DFT results

r2SCAN meta-GGA predicts that La3Y2Sc [Cmmm] has a La 5d PDOS per atom integrated over occupied states of 2.5, a DOS-weighted average of E − EF over occupied La 5d states of -1.01 eV, a La 4f PDOS per atom integrated over occupied states of 0.1, a DOS-weighted average of E − EF over occupied La 4f states of -0.52 eV, an Y 4d PDOS per atom integrated over occupied states of 1.8 and a DOS-weighted average of E − EF over occupied Y 4d states of -0.88 eV.

r2SCAN+U shifted to the HSE06 gap gives MnV(PO4)2(OH)2 [P-1] a refractive index for 589 nm light polarised at an angle of 40° to the b-axis of 2.03, a refractive index for 589 nm light polarised at an angle of 26° to the a-axis of 2.11 and a refractive index for 589 nm light polarised at an angle of 53° to the b-axis of 2.19.